[DFT (PBEsol)] marcasite FeS2 in Pnnm: bulk modulus = 174 GPa; vs lab value: bulk modulus = 146.5 GPa (marcasite, 298 K, DAC XRD compression)
[DFT (PBE)] orthorhombic Ti₈Fe₇Al₁₅ in #44: formation energy = -0.44 eV/atom
[MACE-MPA-0+D3(BJ) (machine-learned potential)] tetragonal TiSiO₄ in #82: shear modulus (Hill average) = 10.66 GPa, Young's modulus (Hill average) = 25.71 GPa, elastic constant C11 = 46.18 GPa, elastic constant C12 = -17.41 GPa, elastic constant C13 = 9.13 GPa, elastic constant C33 = 45.01 GPa
[DFT (PBE)] MnP-type WP in Pnma, +0.5% uniaxial strain along [100]: calculated band gap = 0.00 eV; vs lab value: unstrained WP (B31, Pnma): band gap = 0 eV (a metal, no gap)